Simulation summary

Q: What does RPBE give for C14 Laves phase NbFe2 (No. 194)?
A: The net spin moment is 0.90 μ_B/atom.

Q: What does PW91 give for orthorhombic MnFePd3Ni3 (No. 38)?
A: The net spin moment is 1.18 μ_B/atom.

Task: estimate the DFT-r2SCAN result for Cr2OSI2 (Pmm2) (at 3 GPa).
Answer: net spin moment 1.00 μ_B/atom

Q: What does r2SCAN+rVV10 give for Mn2AsBr (P3m1) (at 1 GPa)?
A: The net spin moment is 0.00 μ_B/atom.

Q: What does DFT-PBEsol give for corundum-type Cr2O3 (under biaxial strain of -2% in the (10-10) plane)?
A: The net spin moment is 0.00 μ_B/atom.

Task: estimate the WC result for Cs2MnS2 (Ibam) (+0.75% uniaxial strain along [001]).
Answer: net spin moment 1.00 μ_B/atom

Q: What does TPSS give for CoAg2Cu (R3m)?
A: The net spin moment is 0.44 μ_B/atom.

Task: estimate the vdW-DF-cx result for tetragonal Fe2Pt2Ni (No. 107) (in the Fe2Co2Ni lattice).
Answer: net spin moment 0.93 μ_B/atom

Task: estimate the DFT-PBE result for VWN2Se2 (P4/mmm) (+3% biaxial strain in the (001) plane).
Answer: net spin moment 0.22 μ_B/atom

Task: estimate the PW91 result for monoclinic RhCoAl2 (No. 12) (remark: not the ground state).
Answer: net spin moment 0.25 μ_B/atom

Q: What does DFT-HSE06 give for monoclinic InCrBr3 (No. 14) (under biaxial strain of -1.5% in the (001) plane)?
A: The net spin moment is 0.80 μ_B/atom.

Q: What does PBE+rVV10L give for YScFe4 (F-43m)?
A: The net spin moment is 0.91 μ_B/atom.

Task: estimate the DFT-r2SCAN result for cubic MnO2 (No. 227).
Answer: net spin moment 1.00 μ_B/atom

Q: What does PBEsol+U give for monoclinic Co2WMoO8 (No. 3) (under uniaxial strain of -3.6% in the [100] direction, other dimensions fixed)?
A: The net spin moment is 0.50 μ_B/atom.

Measurements on Fe0.8Ni0.2 (alloy) find a saturation moment per atom of 2.22 μB.
Task: estimate the DFT (LDA) result for tetragonal Fe4Ni (No. 139).
Answer: net spin moment 2.14 μ_B/atom

Task: estimate the DFT-r2SCAN result for monoclinic Cs2RbCrO3 (No. 14).
Answer: net spin moment 0.43 μ_B/atom

In the lab, unstrained Fe3O4 (Fd-3m) shows a saturation moment per atom of 0.586 μB (approximate).
Q: What does TPSS give for cubic Fe3O4 (No. 227) (+1.6% biaxial strain in (110), no Poisson relaxation) (remark: not the ground state)?
A: The net spin moment is 0.86 μ_B/atom.

Q: What does DFT-r2SCAN give for tetragonal Ti2CoCu (No. 123) (remark: doubtful)?
A: The net spin moment is 0.01 μ_B/atom.

Task: estimate the DFT (LDA) result for trigonal MgMnTe2 (No. 156).
Answer: net spin moment 1.25 μ_B/atom

Q: What does DFT-PBEsol give for cubic Mg2Re2O7 (No. 227)?
A: The net spin moment is 0.27 μ_B/atom.

Q: What does DFT-r2SCAN give for orthorhombic RbGaMnO4 (No. 44)?
A: The net spin moment is 0.43 μ_B/atom.

Q: What does LAK give for orthorhombic MnSiN2 (No. 33) (under biaxial strain of -1% in the (010) plane)?
A: The net spin moment is 0.00 μ_B/atom.

Q: What does DFT-PBEsol give for tetragonal MnFeCo2 (No. 99) (-1% [100] uniaxial strain) (remark: doubtful)?
A: The net spin moment is 0.59 μ_B/atom.

Task: estimate the DFT-PBEsol result for orthorhombic Hf2TiWO8 (No. 47) (+0.8% [100] uniaxial strain).
Answer: net spin moment 0.08 μ_B/atom